Crystal & Method & Energy change from the start [eV] \\
\hline
Si: silicon with 3 Cu added and 1 Si removed, in charge state +1, structure 593d1e & PBEsol & -1.20 \\
SiO2: α-quartz with 1 C, 2 O and 1 H added, and 1 Si removed, in charge state +1, structure 43ee50 & r2SCAN & -1.77 \\
InAs: the InAs(110) surface with 1 O and 2 S added, structure cac899 & PBEsol & -0.10 \\
TiN: the TiN(001) surface with 1 Al and 2 H added, structure dca672 & PBEsol & -0.64 \\
Al2O3: the α-Al2O3(0001) surface with 2 Cl and 2 H added, and 1 O removed, structure 364ae3 & r2SCAN & -0.99 \\
ZrO2: monoclinic ZrO2 with 1 N, 1 Ti and 1 H added, and 1 Zr removed, in charge state −2, structure 09acce & r2SCAN & -2.73 \\
HfO2: polar orthorhombic HfO2 with 2 Si and 2 H added, and 2 Hf removed, structure 39e713 & r2SCAN & -3.07 \\
Cu: the Cu(111) surface with 1 Cl, 2 O and 1 H added, structure d50c9f & PBEsol & -0.73 \\
Ru: the Ru(0001) surface with 3 N and 2 H added, structure 7b60a3 & r2SCAN & -0.28 \\
InP: InP with 3 P removed, in charge state +1, structure 6d76cd & r2SCAN & -0.33 \\
WS2: monolayer WS2 with 3 W removed, structure 7a314e & PBEsol & -1.24 \\
Ge: the Ge(001) surface with 3 O and 1 P added, structure 3c8a07 & r2SCAN & -5.18 \\